Simulation summary

We ran r²SCAN on Fr₃CsPt₂H₄ (space group Amm2) and found that its volume per atom is 27.5 Å³ per atom.

We ran PET-OMAD-S (machine-learned potential) on TlKCl2 (space group R-3m) and found that its volume per atom is 31.1 Å³ per atom.

We ran rVV10 on MoN₂F₄ (space group P-1) (-1.6% axial strain in the [100] direction) and found that its volume per atom is 16.0 Å³ per atom.

When SnSi2 (space group Imma) is calculated with PET-OMAD-S (machine-learned potential), the volume per atom is 24.0 Å³ per atom.